DFT results

Compound; Space group; Method; Computed energy gap [eV]
Ca4La2SiTe5; P-3m1; r2SCAN+rVV10; 0.34
CsCaBi; P4/nmm; DD-r2SCANH with spin-orbit coupling; 1.80